Br2Ca6ClP3 (P31m) / PET-OMAD-S (machine-learned potential) (remark: without LO-TO splitting) / highest-frequency Γ mode without LO–TO splitting: 289 cm^-1
tetragonal tungsten disilicide, -1.2% equibiaxial strain in (001) / PBEsol / perpendicular strain ε⊥ along the (001) normal: 0.461 %
CSi3 (C2) / PBE / enthalpy of formation: 0.39 eV/atom
PbO, sheet, +3% uniaxial strain in its plane, at right angles to a shortest lattice vector / PBE / E_strained − E_unstrained: -0.056 meV/atom / 2D uniaxial stress σ (positive in tension): -0.001 N/m